Simulation summary

With r²SCAN+rVV10, we obtain for triclinic C₃₁H₃₄Co₃O₆P₃ (space group P1) a volume per atom of 10.4 Å³/atom.
Calculations on RbTlS2 (space group I4/mcm) with r²SCAN+rVV10 yield a volume per atom of 27.5 Å³/atom.
With DFT-r2SCAN, we obtain for tetragonal Pt-Au-In compound Pt₆AuIn (space group P4/mmm) a volume per atom of 16.0 Å³/atom.
Calculations on LaRhP2 (space group R-3m) with DFT-r2SCAN yield a volume per atom of 18.7 Å³/atom.
Calculations on Zr6AlS2 (space group Pnnm) with DFT-r2SCAN yield a volume per atom of 19.7 Å³/atom.
With r²SCAN+rVV10, we obtain for Ba6Bi4O (space group P4/mnc) a volume per atom of 38.9 Å³/atom.
With DFT-r2SCAN, we obtain for monoclinic Ag-Zn-Ga compound AgZn₄Ga (space group C2/c) a volume per atom of 15.8 Å³/atom.
With DFT-r2SCAN, we obtain for tetragonal Sr-Ti-Ir compound SrTiIr (space group P4/nmm) a volume per atom of 25.8 Å³/atom.
With DFT-r2SCAN, we obtain for monoclinic AmH₆N₃Rb (space group C2/c) a volume per atom of 13.0 Å³/atom.
Calculations on monoclinic Nb-Ni-Pt compound Nb₂Ni₃Pt₄ (space group C2/m) with DFT-r2SCAN yield a volume per atom of 14.1 Å³/atom.
Calculations on orthorhombic francium copper thorium sulfide (FrCuThS₃) (space group Cmcm) with r²SCAN+rVV10 yield a volume per atom of 28.0 Å³/atom.
Calculations on La2RhSi2 (space group C2/m) with DFT-r2SCAN yield a volume per atom of 23.4 Å³/atom.
Calculations on hexagonal calcium zinc germanide (Ca₂ZnGe₃) (space group P6₃/mmc) with DFT-r2SCAN yield a volume per atom of 22.2 Å³/atom.
Calculations on trigonal magnesium indium neptunium chloride (MgInNpCl₆) (space group P3̄1c) with r²SCAN+rVV10 yield a volume per atom of 29.9 Å³/atom.
With DFT-r2SCAN, we obtain for monoclinic O₈P₂SrZr (space group C2/m) a volume per atom of 14.0 Å³/atom.
With DFT-r2SCAN, we obtain for Sc2Pd8As (space group P4/mmm) a volume per atom of 15.9 Å³/atom.